Calculated properties

Ta₈SiGe₃ [P422]; r2SCAN; heat of formation -0.40 eV atom⁻¹
HgZn₅Te₆ [P3m1]; r²SCAN+rVV10 (remark: doubtful: it includes the strain energy of another functional's geometry); heat of formation -0.45 eV atom⁻¹
SrSnO₃ (strontium stannate) [Cmcm]; MACE-MPA-0 (machine-learned potential); heat of formation -2.32 eV atom⁻¹
Mg₃Ag₂In [P4/mmm]; r2SCAN; heat of formation -0.18 eV atom⁻¹
In₂Ga₂AlAs₅ [Imm2]; PET-OMAD-S (machine-learned potential); heat of formation -0.28 eV atom⁻¹
CaCd₂O₃ [P3̄m1]; PBEsol; heat of formation -1.74 eV atom⁻¹
CuNiSb [P4/nmm]; AM05; heat of formation -0.15 eV atom⁻¹
SrCaNCl [P6₃mc]; LDA (remark: doubtful: it includes the strain energy of another functional's geometry); heat of formation -1.78 eV atom⁻¹
Zn4SeTe3 [Pmm2]; PET-MAD-S 1.6+D3(BJ) (machine-learned potential); heat of formation -0.63 eV atom⁻¹
LiBaGaBi2 [I-4m2]; LDA; heat of formation -0.62 eV atom⁻¹
Ga₆N₂Sb₃As [P1]; PBEsol; heat of formation -0.07 eV atom⁻¹
LaAgCuGa₃ [P6̄m2]; PET-MAD-S 1.6 (machine-learned potential); heat of formation -0.40 eV atom⁻¹